GaAs (No. 216), ordered substitutional alloy with Sb occupying 1/4 of the As sites, P-43m Ga4As3Sb simulation cell, zero net charge by DFT-r2SCAN → average lattice parameter a referred to the host unit cell 5.791 Å, solute-induced change in volume ΔV per atom of antimony, referenced to the pure matrix 11.9 Å^3
Si (No. 227), ordered substitutional alloy with Sn occupying 1/32 of the Si sites, I-43m Si31Sn simulation cell, zero net charge by DFT-PBEsol → average lattice parameter a referred to the host unit cell 5.468 Å
AlN (No. 186), ordered substitutional alloy with Sb occupying 1/8 of the N sites, wurtzite-type, modeled with an uncharged Al8N7Sb cell in space group P3m1 by DFT-PBEsol → average lattice parameter a referred to the host unit cell 3.266 Å, mean c lattice constant per host cell 5.242 Å